DFT results

Compound; Space group; Functional; r2SCAN high-frequency relative permittivity
rhombohedral Y3BiO6; R-3, no. 148; r2SCAN; 4.41